Within PBE0-D3(BJ)//ωB97X-D3(BJ), the reactant complex (RC) for the ligand-exchange reaction GaF3 + SiH(CH3)3 → GaHF2 + SiF(CH3)3 in the gas phase (singlet) (remark: not checked against measurements) is found to have a H_rel (298 K, separated reactants as zero) of -70.9 kJ/mol. Within ωB97M-V//ωB97X-D3(BJ), the IrCl3···SiHCl3 precursor complex on the gas-phase silylation pathway to Ir(SiCl3)Cl2 + HCl (triplet) (remark: not checked against measurements; strong spin-orbit coupling is left out) is found to have a H_rel (298 K, separated reactants as zero) of -81.5 kJ/mol.